{"compound": "MgBe3O4", "space_group": "Pmn21", "method": "a learned potential", "energy difference E(lowest other structure found) − E(crystal) with both relaxed by an ML potential instead of DFT [meV atom⁻¹]": 29}
{"compound": "HAsOBr₂", "space_group": "P-1, #2", "method": "a learned potential", "energy difference E(lowest other structure found) − E(crystal) with both relaxed by an ML potential instead of DFT [meV atom⁻¹]": -21}
{"compound": "Pd₃Zn₄", "space_group": "I4/mmm, #139", "method": "a learned potential", "energy difference E(lowest other structure found) − E(crystal) with both relaxed by an ML potential instead of DFT [meV atom⁻¹]": -5}
{"compound": "Li₂MgS₂", "space_group": "P-4m2, #115", "method": "a learned potential", "energy difference E(lowest other structure found) − E(crystal) with both relaxed by an ML potential instead of DFT [meV atom⁻¹]": -60}